[r2SCAN+rVV10] C5H9Br4FeN2 [No. 4]: nearest neighbours (H–C) = 1.08 Å, nearest neighbours (N–C) = 1.33 Å, nearest neighbours (Fe–Br) = 2.33 Å